Computed values

Q: What does r2SCAN+D3(BJ) give for La₂LuAlO₆ (space group No. 148) (remark: doubtful)?
A: The mh* (harmonic average over directions) is 1.514 mₑ.

Task: estimate the r2SCAN+D3(BJ) result for Y₄S₄TeSe (space group No. 12).
Answer: mh* (harmonic average over directions) 0.735 mₑ, largest normal-mode wavenumber at the simulation cell's Brillouin-zone center 327.3 cm^-1 and ΔH_mix relative to Y₂S₂Se (Immm) and Y₂S₂Te (Immm) 12.13 meV atom⁻¹

Task: estimate the DFT (PBEsol) result for MoWSe₆ (space group No. 85) (remark: doubtful: it relaxed to a cell whose proportions differ from the given one's by over 8%).
Answer: mh* (harmonic average over directions) 0.587 mₑ

Task: estimate the DFT (r2SCAN) result for SrSnS2 (space group R-3m).
Answer: mh* (harmonic average over directions) 0.369 mₑ

Q: What does DFT (r2SCAN) give for RbNaMg2P2 (space group P4mm) (remark: doubtful)?
A: The mh* (harmonic average over directions) is 0.759 mₑ.

Q: What does optB88-vdW give for RbLi₂PBr₆ (space group No. 148)?
A: The mh* (harmonic average over directions) is 2.433 mₑ, the isotropic shear modulus μ (Hill approximation) is 8.96 GPa, the E_VRH is 23.06 GPa, the elastic stiffness c11 is 39.87 GPa and the elastic stiffness c12 is 13.46 GPa.

Q: What does optB88-vdW give for CdPb₄Te₅ (space group No. 139) (remark: doubtful: the gap is so narrow that the bands may be inverted)?
A: The mh* (harmonic average over directions) is 0.167 mₑ.

Task: estimate the DFT (PBEsol) result for Mg₂Cd₃Se₃Te₂ (space group No. 160).
Answer: mh* (harmonic average over directions) 0.240 mₑ, isotropic shear modulus μ (Hill approximation) 14.17 GPa, E_VRH 38.44 GPa, elastic stiffness c11 67.92 GPa and elastic stiffness c12 35.06 GPa

Task: estimate the rev-vdW-DF2 result for Pb₃CdSnTe₅ (space group No. 160).
Answer: mh* (harmonic average over directions) 0.156 mₑ

Task: estimate the hybrid DFT (HSE06) result for KScSSe (space group No. 156) (remark: doubtful).
Answer: mh* (harmonic average over directions) 0.497 mₑ

Task: estimate the DFT (r2SCAN) result for Ba₂LaTaSe₆ (space group No. 148).
Answer: mh* (harmonic average over directions) 0.372 mₑ

Task: estimate the HISS+SOC result for BeCuAgSnTe₄ (space group No. 82).
Answer: mh* (harmonic average over directions) 0.199 mₑ and ΔH_mix relative to BeCu₂SnTe₄ (I4̄) and BeAg₂SnTe₄ (I4̄) 4.427 meV atom⁻¹

Q: What does WC give for InAl3AsSb3 (space group Cm)?
A: The mh* (harmonic average over directions) is 0.134 mₑ.

Task: estimate the PBEsol+D3 result for SrCa₃Cl₈ (space group No. 221).
Answer: mh* (harmonic average over directions) 0.959 mₑ

Q: What does AM05 give for K₂SbO₃F (space group No. 107)?
A: The mh* (harmonic average over directions) is 1.296 mₑ.

Q: What does MS2 give for Li₂AgAsS₄ (space group No. 121)?
A: The mh* (harmonic average over directions) is 1.338 mₑ.

Task: estimate the SOGGA result for KRb₃Tl₂I₆ (space group No. 5) (remark: doubtful).
Answer: mh* (harmonic average over directions) 0.913 mₑ

Task: estimate the WC result for Pb2AlTaO6 (space group Fm-3m).
Answer: mh* (harmonic average over directions) 0.434 mₑ, isotropic shear modulus μ (Hill approximation) 99.64 GPa, E_VRH 253.4 GPa, elastic stiffness c11 292.8 GPa and elastic stiffness c12 131.3 GPa

Q: What does hybrid DFT (HSE06) give for Al₄SiGe₃P₄ (space group No. 8)?
A: The mh* (harmonic average over directions) is 0.228 mₑ, the isotropic shear modulus μ (Hill approximation) is 52.55 GPa, the E_VRH is 130.8 GPa, the largest normal-mode wavenumber at the simulation cell's Brillouin-zone center is 446.5 cm^-1, the ΔH_mix relative to AlSiP (R3m) and AlGeP (R3m) is 8.314 meV atom⁻¹ and the Hill-averaged Poisson ratio is 0.244.

Task: estimate the DFT (LDA) result for LiBiW₂O₈ (space group No. 82).
Answer: mh* (harmonic average over directions) 1.681 mₑ

Q: What does DFT (PBEsol) give for PbIn₄P₄Se (space group No. 160) (remark: doubtful)?
A: The mh* (harmonic average over directions) is 0.253 mₑ.

Task: estimate the DFT (PBEsol) result for Na5InO4 (space group C2/m) (remark: doubtful).
Answer: mh* (harmonic average over directions) 1.816 mₑ

Q: What does revTPSS give for Ag₂CaSnCl₆ (space group No. 146) (remark: doubtful)?
A: The mh* (harmonic average over directions) is 1.657 mₑ.

Task: estimate the mBJ result for MgHgO₂ (space group No. 166).
Answer: mh* (harmonic average over directions) 1.661 mₑ

Task: estimate the DFT (r2SCAN) result for Ba₂Ca₄Se₅S (space group No. 5).
Answer: mh* (harmonic average over directions) 0.487 mₑ and largest normal-mode wavenumber at the simulation cell's Brillouin-zone center 220.1 cm^-1

Task: estimate the DFT (PBEsol) result for FrFeF₆ (space group No. 166) (remark: doubtful: two programs disagree under PBEsol).
Answer: mh* (harmonic average over directions) 3.544 mₑ and maximum atom-resolved spin moment 2.241 μB

Task: estimate the SG4 result for SrCaMo₂O₈ (space group No. 82).
Answer: mh* (harmonic average over directions) 2.319 mₑ and largest normal-mode wavenumber at the simulation cell's Brillouin-zone center 881.9 cm^-1

Q: What does WC give for SrCa2Al2As4 (space group C2/m) (remark: doubtful)?
A: The mh* (harmonic average over directions) is 0.533 mₑ.

Task: estimate the EV93 result for SrCa5O6 (space group C2/m).
Answer: mh* (harmonic average over directions) 0.926 mₑ

Task: estimate the MGGAC result for MgSiP₂O₈ (space group No. 12).
Answer: mh* (harmonic average over directions) 1.766 mₑ

Task: estimate the AM05 result for Na₂Be₂AsP (space group No. 74).
Answer: mh* (harmonic average over directions) 0.320 mₑ

Task: estimate the DFT (PBEsol) result for B6P (space group R-3m) (at 15 GPa) (remark: doubtful).
Answer: mh* (harmonic average over directions) 0.742 mₑ